Computed values

Within DD-PBE0 on HSE06 geometries, the complex formed by an iron atom occupying a gallium lattice site and a silicon atom occupying a gallium lattice site (Fe_Ga–Si_Ga) in wurtzite GaN (charge +1, spin 5/2, about C1 symmetry, nucleus: Ga with 4 N at 1.94 to 1.96 Å, 3.2 Å from the atom with the most spin) (remark: the isotropic part lacks core polarization) is found to have an A_iso(⁶⁹Ga) of 6.62 MHz and a b(⁶⁹Ga) (axial hf term, A∥ = a + 2b) of 1.08 MHz. The complex formed by an indium atom occupying a gallium lattice site and a magnesium atom occupying a gallium lattice site (In_Ga–Mg_Ga) in beta-Ga₂O₃ (charge +1, spin 1, on the Ga site with 6 O at a mean 2.00 Å and the Ga site with 6 O at a mean 2.00 Å, about C1 symmetry, nucleus: Ga with 4 O at 1.81 to 1.91 Å, 3.65 Å from the atom with the most spin) was studied in DD-PBE0 on HSE06 geometries (remark: the isotropic part lacks core polarization), where its A_iso(⁶⁹Ga) equals -39.5 MHz and its b(⁶⁹Ga) (axial hf term, A∥ = a + 2b) equals 1.11 MHz.